First-principles data

an optimally tuned hybrid (PBE-based) gives Cu2ZnSiTe2S2 (space group C2) an optimally tuned short-range exact-exchange fraction of 26.4 % and a ⟨r²⟩ − ⟨r⟩² of the Wannier function used for tuning of 0.76 Å². an optimally tuned hybrid (PBE-based) predicts that CuAlTe2 (copper aluminum ditelluride) (space group I-42d) has an optimally tuned short-range exact-exchange fraction of 25.6 % and a ⟨r²⟩ − ⟨r⟩² of the Wannier function used for tuning of 5.09 Å². an optimally tuned hybrid (PBE-based) gives SrP (space group P-62m) an optimally tuned short-range exact-exchange fraction of 28.4 % and a ⟨r²⟩ − ⟨r⟩² of the Wannier function used for tuning of 5.66 Å². an optimally tuned hybrid (PBE-based) predicts that Mg2Ga2Se5 (space group P-3m1) has an optimally tuned short-range exact-exchange fraction of 38.2 % and a ⟨r²⟩ − ⟨r⟩² of the Wannier function used for tuning of 2.22 Å².